compound  symmetry  method  result
orthorhombic Ru-Zn compound RuZn₅  Immm  r²SCAN  ruthenium 4d occupation number per atom 8.1; ruthenium 4d band centre (filled states only, Fermi level at zero) -2.09 eV; zinc 3d occupation number per atom 10; zinc 3d band centre (filled states only, Fermi level at zero) -7.79 eV
CuFe2H2As2O10  P-1  r2SCAN+U  copper 3d occupation number per atom 9.2; barycentre of the filled part of the Cu 3d band referenced to the valence band edge Ev -3.17 eV; iron 3d occupation number per atom 5.7; barycentre of the filled part of the Fe 3d band referenced to the valence band edge Ev -5.81 eV; hydrogen 1s occupation number per atom 0.3; barycentre of the filled part of the H 1s band referenced to the valence band edge Ev -7.85 eV
cubic U-Ru-Zn compound URu₂Zn₂₀  Fd-3m  r²SCAN  zinc 3d occupation number per atom 10; zinc 3d band centre (filled states only, Fermi level at zero) -7.35 eV
CaVSb2O8  Cmmm  r2SCAN+U  oxygen 2p occupation number per atom 5.0; barycentre of the filled part of the O 2p band referenced to the valence band edge Ev -3.49 eV
SrLaBi2S6  P21/c  r2SCAN+rVV10  sulfur 3p occupation number per atom 4.7; barycentre of the filled part of the S 3p band referenced to the valence band edge Ev -2.80 eV
tetragonal Ba-In-Sn compound BaIn₆Sn₂  P4/mmm  r²SCAN  barium 5p occupation number per atom 6.0; barium 5p band centre (filled states only, Fermi level at zero) -14.15 eV; indium 5s occupation number per atom 1.3; indium 5s band centre (filled states only, Fermi level at zero) -4.50 eV; indium 5p occupation number per atom 1.7; indium 5p band centre (filled states only, Fermi level at zero) -3.50 eV
monoclinic hexabromodisilane  C2/m  r2SCAN+rVV10  silicon 3p occupation number per atom 2.2; bromine 4p occupation number per atom 5.3; barycentre of the filled part of the Br 4p band referenced to the valence band edge Ev -1.71 eV
RbIn2UBr8  P2/m  r2SCAN+rVV10  rubidium 4p occupation number per atom 6.0; rubidium 4p band centre (filled states only, Fermi level at zero) -10.69 eV; indium 5s occupation number per atom 1.6; indium 5s band centre (filled states only, Fermi level at zero) -3.28 eV; indium 5p occupation number per atom 1.0; uranium 6d occupation number per atom 2.2